Calculated properties

clean ruthenium (0001) surface, reaction Hf(NMe2)4 → C8H23HfN4* + H* (by C-H scission; Hf(NMe2)4 = tetrakis(dimethylamido)hafnium) at a full inhibitor layer of acetic acid (bound by AcOH → C2H3O2* + ½ H2; 7.6 per nm²), less one molecule per cell,, 1.57 nm² cell by r²SCAN+rVV10 (remark: not checked against measurements; an unconfirmed saddle) → saddle-point energy relative to the isolated reactants 0.30 eV, transition-state energy relative to the adsorbed state 0.91 eV, change in transition-state energy on inhibition, inhibited minus uninhibited, most favourable site on each surface 3.87 eV
native oxide of tungsten, modeled as amorphous WO<sub>3</sub> with 4.1 OH per nm², reaction O-H* + Mo(C6H6)2 → O-Mo(C6H6)(C6H6·H)*, 1.46 nm² cell by rev-vdW-DF2//r²SCAN+rVV10 (remark: r2SCAN+rVV10 missed its lab check on barriers; a lower path may exist; a spin crossing wasn't calculated; a structure isn't fully relaxed; one patch of a glass that a learned potential made; the path was followed in a higher electronic state) → saddle-point energy relative to the isolated reactants -0.11 eV
amorphous AlN, reaction Al-N + NH3 → Al-NH2 + H-N of one molecule with one Al-N bond, at one 1.9 Å bond picked as typical, with the attacked Al bonded to 4 N, and the leaving N to 4 Al at angles of 112°, 116° and 121° to the bond by r²SCAN on r²SCAN+rVV10 geometries (remark: barely checked against measurements; a learned potential made the glass; other bonds change too; probably about 0.2 eV too low, to judge by coupled cluster on molecules; the search is unsure in glasses with a metal; the attacked bond doesn't fully break) → transition-state energy relative to the gas-phase molecule and pristine glass 4.46 eV
amorphous SiO2 with 4.1 OH per nm², reaction O-[C3H9Si]* + Si2Cl6 → O-Si(SiCl3)Cl2* + [C3H9Si]Cl at a full inhibitor layer of (dimethylamino)trimethylsilane (bound by SiMe3(NMe2) + H* → SiC3H9* + C2H7N; 2.8 per nm²), less one molecule per cell,, 1.45 nm² cell by optB88-vdW//r²SCAN+rVV10 (remark: not checked against measurements; a higher saddle may lie on the way; one patch of a glass that a learned potential made; the slab has a lower form) → saddle-point energy relative to the isolated reactants 1.63 eV, transition-state energy relative to the adsorbed state 2.44 eV
clean tungsten (110) surface, reaction Hf(OtBu)4 → Hf(OtBu)3* + OtBu* (Hf(OtBu)4 = tetrakis(tert-butoxo)hafnium) at a full inhibitor layer of butanethiol (bound by BuSH → C4H9* + S* + ½ H2; 2.7 per nm²), 1.48 nm² cell by r²SCAN+rVV10 (remark: not checked against measurements; the inhibitors move aside, over an unknown barrier) → saddle-point energy relative to the isolated reactants 2.41 eV, transition-state energy relative to the adsorbed state 3.35 eV, change in transition-state energy on inhibition, inhibited minus uninhibited, most favourable site on each surface 5.32 eV, ΔE<sub>rxn</sub> (separated reactants → adsorbed products) 1.44 eV
OSG network (SiCOH) of composition Si<sub>22</sub>C<sub>22</sub>O<sub>33</sub>H<sub>66</sub> with as many CH3 groups as silicon atoms, reaction Si-CH3 + HCl → Si-Cl + CH4 of one molecule with one Si-CH3 bond, at one 1.84 Å bond picked as typical, with the attacked Si bonded to 3 O and 1 C, and the leaving C to 3 H and 1 Si at angles of 109°, 112° and 112° to the bond by r²SCAN on r²SCAN+rVV10 geometries (remark: barely checked against measurements; the glass is a bond-switching model; probably about 0.2 eV too low, to judge by coupled cluster on molecules) → transition-state energy relative to the gas-phase molecule and pristine glass 1.84 eV, activation energy relative to the molecule's lowest-energy state next to the bond 2.12 eV
clean molybdenum (110) surface, reaction [O]* + MoCl5 → Cl* + [O]MoCl4 at a full inhibitor layer of butanoic acid (bound by nPrCOOH → C4H7O* + O* + ½ H2; 3.9 per nm²), 1.54 nm² cell by r²SCAN+rVV10 (remark: not checked against measurements) → saddle-point energy relative to the isolated reactants -0.70 eV, ΔE<sub>rxn</sub> (separated reactants → adsorbed products) -1.46 eV, ΔE<sub>rxn</sub> (separated reactants → separated products) 0.13 eV
amorphous Si3N4 with 4.3 NH2 and 4.3 NH per nm², reaction Mo(CO)6 → Mo(CO)5* + CO at a full inhibitor layer of trichloro(propyl)silane (bound by Si(nPr)Cl3 + H* → SiC3H7Cl2* + HCl; 2.6 per nm²), 1.16 nm² cell by rev-vdW-DF2//r²SCAN+rVV10 (remark: not checked against measurements; its edge-sharing tetrahedra may be unusually reactive; one patch of a glass that a learned potential made; the slab has a lower form) → saddle-point energy relative to the isolated reactants 2.00 eV, transition-state energy relative to the adsorbed state 2.53 eV, change in transition-state energy on inhibition, inhibited minus uninhibited, most favourable site on each surface 1.34 eV, ΔE<sub>rxn</sub> (separated reactants → adsorbed products) 1.25 eV, ΔE<sub>rxn</sub> (separated reactants → separated products) 1.27 eV
non-crystalline HfO<sub>2</sub> with 6.7 surface OH groups per square nanometer, reaction O-H* + HfCp(NMe2)3 → O-Hf(C5H5)(NMe2)2* + HNMe2 (HfCp(NMe2)3 = (cyclopentadienyl)tris(dimethylamido)hafnium) at a full inhibitor layer of aniline (bound by aniline + OH* → C6H6N* + H2O; 4.2 per nm²), less one molecule per cell,, 1.19 nm² cell by ωB97M-V//r²SCAN+rVV10 (remark: not checked against measurements; a surface atom is drawn up, over an unknown barrier; an unconfirmed saddle; one patch of a glass that a learned potential made) → saddle-point energy relative to the isolated reactants 0.67 eV, transition-state energy relative to the adsorbed state 1.61 eV, change in transition-state energy on inhibition, inhibited minus uninhibited, most favourable site on each surface 2.48 eV
non-crystalline Al<sub>2</sub>O<sub>3</sub> with 7.2 surface OH groups per square nanometer, reaction [C2H3O2]* + WCl5 → Cl* + [C2H3O2]WCl4* at a full inhibitor layer of acetic acid (bound by AcOH + OH* → C2H3O2* + H2O; 5.4 per nm²), 1.11 nm² cell by r²SCAN+rVV10 (remark: not checked against measurements; from a constrained structure, not a true saddle; one patch of a glass that a learned potential made; the reference layer relaxed to a lower form; the slab has a lower form) → saddle-point energy relative to the isolated reactants 0.91 eV, transition-state energy relative to the adsorbed state 2.37 eV
clean cobalt (0001) surface, reaction [C5H7O2]* + CoCp2 → C5H5* + [C5H7O2]Co(C5H5)* (CoCp2 = bis(cyclopentadienyl)cobalt) at a full inhibitor layer of acetylacetone (enol) (bound by Hacac → C5H7O2* + ½ H2; 2.7 per nm²), 1.47 nm² cell by r²SCAN+rVV10 (remark: not checked against measurements; a structure isn't fully relaxed; from a constrained structure, not a true saddle) → saddle-point energy relative to the isolated reactants 2.57 eV, transition-state energy relative to the adsorbed state 3.20 eV
B/P co-doped amorphous silica (3 B and 2 P per 14 Si, Si<sub>28</sub>B<sub>6</sub>P<sub>4</sub>O<sub>75</sub> supercell), reaction P-O + HF → P-F + H-O of one molecule with one P-O bond, lowest found in a search over such bonds by r²SCAN on r²SCAN+rVV10 geometries (remark: barely checked against measurements; the glass is a bond-switching model; probably about 0.2 eV too low, to judge by coupled cluster on molecules; the molecule may have easier ways to react; a higher saddle may lie on the way; the H passes by way of another atom) → transition-state energy relative to the gas-phase molecule and pristine glass 0.47 eV
amorphous SiC:H dielectric whose H atomic fraction is 42% (represented by Si<sub>40</sub>C<sub>44</sub>H<sub>60</sub>), reaction Si-H + HCl → Si-Cl + H2 of one molecule with one Si-H bond, at one 1.51 Å bond picked as typical, with the attacked Si bonded to 1 H and 3 C, and the leaving H to 1 Si by r²SCAN+rVV10 (remark: barely checked against measurements; the glass is a bond-switching model; probably about 0.2 eV too low, to judge by coupled cluster on molecules) → transition-state energy relative to the gas-phase molecule and pristine glass 1.62 eV, activation energy relative to the molecule's lowest-energy state next to the bond 1.57 eV
non-crystalline TiO<sub>2</sub> with 4.1 surface OH groups per square nanometer, reaction MoCl5 → MoCl4* + Cl* at a full inhibitor layer of butanethiol (bound by BuSH + OH* → C4H9S* + H2O; 2.7 per nm²), less one molecule per cell,, 1.46 nm² cell by optB88-vdW//r²SCAN+rVV10 (remark: not checked against measurements; from a constrained structure, not a true saddle; one patch of a glass that a learned potential made; the top may be a constrained point on the way into the layer) → saddle-point energy relative to the isolated reactants -0.57 eV, change in transition-state energy on inhibition, inhibited minus uninhibited, most favourable site on each surface 0.73 eV
P-doped amorphous SiO2 (PSG) with eight Si atoms for every P atom (simulation cell Si<sub>32</sub>P<sub>4</sub>O<sub>74</sub>), reaction Si-O + HCl → Si-Cl + H-O of one molecule with one Si-O bond, at one 1.63 Å bond picked for a low transition state, with the attacked Si bonded to 4 O, and the leaving O to 2 Si at an angle of 127° to the bond by rev-vdW-DF2 on r²SCAN+rVV10 geometries (remark: barely checked against measurements; the glass is a bond-switching model; probably about 0.2 eV too low, to judge by coupled cluster on molecules) → transition-state energy relative to the gas-phase molecule and pristine glass 0.62 eV, activation energy relative to the molecule's lowest-energy state next to the bond 0.92 eV
hydroxylated monoclinic ZrO<sub>2</sub>(-111) with 4.5 bridging OH nm⁻², reaction O-[C5H13O2Si]* + MoO2Cl2 → O-MoO2Cl* + [C5H13O2Si]Cl* at a full inhibitor layer of trimethoxy(propyl)silane (bound by Si(nPr)(OMe)3 + H* → SiC5H13O2* + CH4O; 2.3 per nm²), less one molecule per cell,, 1.33 nm² cell by optB88-vdW//r²SCAN+rVV10 (remark: not checked against measurements) → saddle-point energy relative to the isolated reactants -0.29 eV, transition-state energy relative to the adsorbed state 2.04 eV, ΔE<sub>rxn</sub> (separated reactants → adsorbed products) -1.36 eV